First-principles data

Task: estimate the DFT-HSE06 result for the (0 0 1) defect chalcopyrite CdGa₂Te₄ surface [I4̄, tetragonal] (outermost layer a half layer of Ga, subsurface 2 Te, from the bulk band edges).
Answer: E_vac − E_CBM 3.45 eV

Q: What does DFT-HSE06 give for the (1 1 4) GdBi₂O₄Cl surface [P4/mmm, tetragonal] (outermost layer BiO₂, subsurface GdCl, from the bulk band edges)?
A: The E_vac − E_CBM is 3.79 eV.

Q: What does DFT-HSE06 give for the (0 0 1) UNBr surface [P4/nmm, tetragonal] (outermost layer Br, subsurface U, from the bulk band edges)?
A: The E_vac − E_CBM is 3.76 eV.

Task: estimate the DFT-r2SCAN result for the (0 1 1) La₂ZrS₅ surface [Pnma, orthorhombic] (outermost layer La, subsurface S, from the bulk band edges).
Answer: E_vac − E_CBM 2.98 eV

Task: estimate the DFT-HSE06 result for the (1̄ 2 1) Li₄TeO₅ surface [P1̄, triclinic] (outermost layer 0.5 O (out of Li₄TeO₅), subsurface Li₄TeO₄.₅ (out of Li₄TeO₅) and Li₄TeO₅, from the bulk band edges).
Answer: E_vac − E_CBM 3.59 eV

Q: What does DFT-r2SCAN give for the (1 0 2) HfZrO₄ surface [P4̄m2, tetragonal] (outermost layer a half layer of O, subsurface a half layer of O and Hf, from the bulk band edges)?
A: The E_vac − E_CBM is 3.45 eV.

Q: What does r²SCAN+rVV10 give for the (2 1 0) Ga₄Sb₃As surface [P4̄3m, cubic] (outermost layer a half layer of SbAs, subsurface Ga, from the bulk band edges)?
A: The E_vac − E_CBM is 4.60 eV.

Q: What does DFT-HSE06 give for the (0 0 1) CdZnSe₂ surface [Pnma, orthorhombic] (outermost layer Se, subsurface Cd, from the bulk band edges)?
A: The E_vac − E_CBM is 4.40 eV.

Task: estimate the r²SCAN+rVV10 result for the (1 0 1) In₃SbS₆ surface [P2₁/m, monoclinic] (outermost layer a half layer of Sb, subsurface 3 S, from the bulk band edges).
Answer: E_vac − E_CBM 3.98 eV

Q: What does DFT-r2SCAN give for the (1 1 0) Zn₃Sn₂O₇ surface [Cmc2₁, orthorhombic] (outermost layer O, subsurface Zn, from the bulk band edges)?
A: The E_vac − E_CBM is 5.72 eV.

Q: What does DFT-r2SCAN give for the (1 0 0) Zn₂Sn₂AsP₃ surface [C2, monoclinic] (outermost layer a half layer of AsP, subsurface ZnSn, from the bulk band edges)?
A: The E_vac − E_CBM is 4.26 eV.

Q: What does DFT-r2SCAN give for the (101̄1) Ba₂Zr₇O₁₆ surface [R3̄, rhombohedral] (outermost layer Zr, subsurface O, from the bulk band edges)?
A: The E_vac − E_CBM is 0.64 eV.

Task: estimate the DFT-r2SCAN result for the (0001) surface of BaZnO2 [P3121] (ending in half a plane of Ba over O, from the bulk band edges).
Answer: E_vac − E_CBM 1.42 eV

Task: estimate the DFT-HSE06 result for the (1 0 1) o-MgB₁₂C₂ surface (outermost layer MgC₂, subsurface 4 B, from the bulk band edges).
Answer: E_vac − E_CBM 1.38 eV

Task: estimate the DFT-HSE06 result for the (1 1 0) Sm₃InS₆ surface [Pnnm, orthorhombic] (outermost layer S, subsurface In (out of In₂S₂) and S, from the bulk band edges) (remark: 4f levels left out).
Answer: E_vac − E_CBM 4.56 eV

Task: estimate the DFT-HSE06 result for the (21-30) surface of LaPO4 [P6222] (ending in O (out of LaPO6) over O, half a plane of La2P2O2, O, LaPO5 (out of LaPO6) and O, from the bulk band edges).
Answer: E_vac − E_CBM 1.35 eV

Q: What does DFT-r2SCAN give for the (001) surface of CsC2O2 [C2/m] (ending in Cs over 2 O, from the bulk band edges)?
A: The E_vac − E_CBM is 0.80 eV.

Task: estimate the DFT-r2SCAN result for the (0 1 0) wurtz-stannite Ag₂CdSiS₄ surface (outermost layer Ag₂S₂, subsurface SiS, from the bulk band edges).
Answer: E_vac − E_CBM 4.11 eV

Q: What does r²SCAN+rVV10 give for the (101) surface of ZrP2S8 [P-4n2] (ending in half a plane of S over S, from the bulk band edges)?
A: The E_vac − E_CBM is 4.52 eV.

Task: estimate the DFT-HSE06 result for the (1 1 0) Sr₆Pt(CN₂)₂N₃ surface [P2₁2₁2, orthorhombic] (outermost layer Sr, subsurface N, Sr, N and N, from the bulk band edges).
Answer: E_vac − E_CBM 1.45 eV

Task: estimate the DFT-HSE06 result for the (1 1 1̄) YP₅O₁₄ surface [C2/c, monoclinic] (outermost layer O, subsurface a half layer of O, 2 O and PO, from the bulk band edges).
Answer: E_vac − E_CBM 2.93 eV

Q: What does DFT-HSE06 give for the (1 0 0) Sr₄ZrTi₃O₁₂ surface [P4/mmm, tetragonal] (outermost layer ZrTi₃O₈, subsurface Sr₄O₄, from the bulk band edges)?
A: The E_vac − E_CBM is 3.78 eV.

Q: What does DFT-HSE06 give for the (0 0 1) Y₅GaS₉ surface [P1̄, triclinic] (outermost layer 2 S, subsurface Y, from the bulk band edges)?
A: The E_vac − E_CBM is 3.92 eV.

Task: estimate the DFT-r2SCAN result for the (1 5 0) TlFe₂S₂ surface [Cmcm, orthorhombic] (outermost layer S, subsurface TlFe₂, from the bulk band edges).
Answer: E_vac − E_CBM 3.86 eV